DFT results

r²SCAN+rVV10 run on Co_3 adsorbed on Cl-covered α-cristobalite SiO2(101) (4.9 Cl/nm²), minimum-energy surface-parallel geometry (remark: the flat form may be barely stable, or a saddle) finished: shortest Co-Co distance in the cluster = 2.22 angstrom, distance to the nearest surface Cl atom = 2.31 angstrom, Σq_Bader over the cluster atoms = 0.15 e, Σm_Hirshfeld over the cluster atoms (spin only) = 5.1 Bohr magnetons, cluster adhesion energy referenced to the unrelaxed gas-phase cluster in its supported shape (positive means bound) = 0.76 eV
r²SCAN+rVV10 run on Co_4 cluster supported on bare rutile TiO2(110), minimum-energy surface-parallel geometry (remark: depends on the slab's thickness) finished: shortest Co-Co distance in the cluster = 2.35 angstrom, distance to the nearest surface O atom = 2.00 angstrom, Σq_Bader over the cluster atoms = 2.00 e, Σm_Hirshfeld over the cluster atoms (spin only) = 8.2 Bohr magnetons, cluster adhesion energy referenced to the unrelaxed gas-phase cluster in its supported shape (positive means bound) = 6.24 eV